crystal	space group	case	theory	remark	largest spin moment on one atom [μB]
Ba2CrO3F	No. 129	(100)-oriented surface, 5.9 Å slab	DFT-PBEsol	-	2.354
BaMg2As2O8	No. 148	Mo_As center, 1 out of 8	r²SCAN+D3(BJ)-ATM	doubtful: differences from other cells or methods may come from unequal k-meshes, smearings or other settings	0.509
V2CdBr6	-	ultrathin sheet	HLE17	-	2.825
TiMn2O6	No. 162	-	r²SCAN+rVV10	not the ground state	2.578
NaVF4	No. 14	-	SOGGA	-	1.865
Mo2CoRh5	No. 38	-	DFT-HSE06	doubtful	2.224
RbK4CuO2Se	P4/mmm	Ba substituting for Rb, 1 in 4	DD-r²SCANH	-	0.096
NiBi2F8	No. 12	ultrathin sheet, 2-layer stack	HISS	not the ground state	1.816
FeCu3O6	Cmmm	F substituting for O (4-fold site), 1 in 18	DFT-r2SCAN	not the ground state	3.969
Al2V2O7	No. 15	(001)-oriented surface, 14.5 Å slab	DFT-r2SCAN	-	0.931
SnGe5	No. 186	neutral Va_Ge center (site 4 of 5), 48 atoms/cell	SCAN	-	0.000
AgNi2AsO6	No. 146	-	MS1	-	1.675